At the r2SCAN meta-GGA level, boron arsenide (space group #216) (compressive loading in the [111] direction, uniaxial stress state) (remark: not checked against measurements) shows a first-peak true compressive stress of the perfect crystal of 93.4 GPa, a compressive ε_eng at σ_peak of 23.1 % and an ideal strength normalized by Young's modulus of 0.273.